Calculated properties

Calculations on Zn₂MgSSe₂ (I4̄m2, tetragonal) with PET-OMAD-S (machine-learned potential) yield a bulk modulus K of 60 GPa. Calculations on AlCd₂AgO₄ (I4̄2m, tetragonal) with DFT (LDA) yield a DOS within ~0.4 eV of EF of 0.222 states/eV per atom. Calculations on Ra₂Rb₂S₃ (C2/m, monoclinic) with PET-MAD-S 1.6 (machine-learned potential) yield an isotropic shear modulus μ (Hill approximation) of 10.79 GPa, an E_VRH of 27.96 GPa, an ω_max(Γ) of the simulation cell of 231.6 1/cm, a Hill-averaged Poisson ratio of 0.295, a polycrystalline longitudinal elastic wave velocity vl of 3.036 km/s and a polycrystalline shear wave velocity of 1.636 km/s. Calculations on Ta₃HfC₂As₂ (P3m1, trigonal) with DFT-HSE06 yield a DOS within ~0.2 eV of EF of 0.187 states/eV per atom. Calculations on MgIn2Se4 (I-42m) (+0.8% biaxial strain in the (110) plane) with DFT-HSE06 (remark: without LO-TO splitting) yield a highest optical phonon frequency at Γ of 275 1/cm. Calculations on AuCrSc₂C (P4/mmm, tetragonal) (at p = 4 GPa) with PBEsol+SOC yield a net spin moment of 0.37 μB/atom. With DFT (LDA), we obtain for InHg₂AgS₄ (I4̄2m, tetragonal) (uniaxial [001] strain of +1%) a mean atomic volume of 24.2 A^3/atom. With DFT-PBEsol, we obtain for Al₅C₃N (P6₃mc, hexagonal) (uniaxial [112̄0] strain of -1%) a static εr of 15.2.